Calculated properties

rev-vdW-DF2 predicts that a neutral Se vacancy (next to 3 Mo) in WMo3Se4Te4 [Pmm2] (24-atom cell, from the pure elements) (remark: doubtful: it includes the strain energy of another functional's geometry) has an energy of formation of 2.99 eV. MEAM (force field) gives MoPd₁₂ [Im-3] (remark: without LO-TO splitting) an ω_max(Γ) of 271 cm^-1. r²SCAN gives Co₃PtCu₃(11-20) [R3m] (5.1 Å thick) an average distance from each atom to its closest neighbor of 2.415 Å, a vertical distance between the film's topmost and bottommost nuclei of 4.185 Å and a shortest interatomic distance of 2.325 Å. MACE-MPA-0 (machine-learned potential) predicts that a substitutional tungsten impurity at the niobium site in NiNbP₂ [P6₃/mmc] (1 of 8 replaced) has a substitutional energy of 1.52 eV. r2SCAN+D3(BJ)-ATM gives the (010) surface of Ga5P3As2 [Cm] (3.9 Å film) an EA of 3.63 eV. HSE predicts that a substitutional iridium impurity (12-fold site) in W [Pm-3n] (1 of 32 replaced) has a N(E) within ~0.4 eV of EF of 0.374 states/eV per atom. r²SCAN predicts that Co₃Cu₂Al₈(110) [Cmmm] (6.5 Å thick) has a N(E) within ~0.2 eV of EF of 0.536 states/eV per atom. MS-PBEl gives Mn₄ZrTiSe₈ [P-1] (remark: doubtful: it includes the strain energy of another functional's geometry) a ΔEf of -0.85 eV atom⁻¹. GGA-PBEsol gives a neutral Cu-on-Ti antisite (next to 4 Al and 8 Ti) in Ti4CuAl [P4/mmm] (24-atom cell) (remark: doubtful: the average over energy may be far from the value at the Fermi level itself, and can even change the other way) a N(E) within ~0.4 eV of EF of 0.991 states/eV per atom. GGA-PBEsol gives a neutral silicon vacancy in Mg₂RhSi [P6₃/mmc] (32 atoms per supercell, pure elements as reference) an energy of formation of 2.74 eV. r²SCAN predicts that BaRh₃Ge₂ [P6/mmm] has an average volume per atom of 18.3 A^3/atom. SevenNet-l3i5+D3(BJ) (machine-learned potential) predicts that ZrPt₂S₆ [C2/m] has an incompressibility of 55 GPa. r²SCAN predicts that TiRu₂NiAlSi [I4mm] has a ΔEf of -0.70 eV atom⁻¹. mBEEF gives Mg₂Ag₂In(100) [P4/mbm] (7.5 Å thick) (remark: doubtful) a N(E) within ~0.2 eV of EF of 0.375 states/eV per atom. GGA-PBEsol predicts that a substitutional fluorine impurity at the oxygen site (3-fold site) in SrCu₂O₃ [Cmmm] (5.56% F substitution) has a N(E) within ~0.4 eV of EF of 0.315 states/eV per atom. GGA-PBEsol gives a substitutional yttrium impurity at the palladium site (site 2 of 2) in D022 TaPd₃ [I4/mmm] (1 of 27 replaced) a N(E) within ~0.4 eV of EF of 0.515 states/eV per atom. HSE gives IrAsTe(001) [P2₁3] (6.2 Å thick) an average distance from each atom to its closest neighbor of 2.464 Å, a vertical distance between the film's topmost and bottommost nuclei of 4.622 Å and a shortest interatomic distance of 2.398 Å. rev-vdW-DF2 predicts that CaPS₃ [C2/m] has an electron band mass of 0.73 m_0. DFT-LDA gives B19 WIr(001) [Pmma] (14.4 Å thick) a computed electronic band gap of 0.00 eV. r2SCAN+D3(BJ)+SOC gives a neutral magnesium antisite on the palladium site (6-fold site) in MgZrPd [P31m] (calculated in a cell of 27 atoms) (remark: doubtful: the average over energy may be far from the value at the Fermi level itself, and can even change the other way) a N(E) within ~0.4 eV of EF of 0.790 states/eV per atom. r²SCAN predicts that a substitutional magnesium impurity at the zinc site in LaAu₂Zn₂ [I4/mmm] (1 of 10 replaced) has a N(E) within ~0.4 eV of EF of 0.531 states/eV per atom. r²SCAN gives a neutral selenium vacancy (next to 2 Cd, 1 Mg and 1 Zn) in MgCdZnSe₃ [Cm] (calculated in a cell of 36 atoms) a computed largest gap near EF of 2.035 eV and a computed HOMO-LUMO gap of 2.035 eV. r2SCAN+SOC gives a substitutional yttrium impurity at the ytterbium site in YbPdCu₄ [F-43m] (1 of 4 replaced) a substitutional energy of -0.26 eV. r²SCAN gives the (11-20) surface of YVN2 [P63/mmc] (7.7 Å film) (remark: doubtful) a work function φ of 2.62 eV.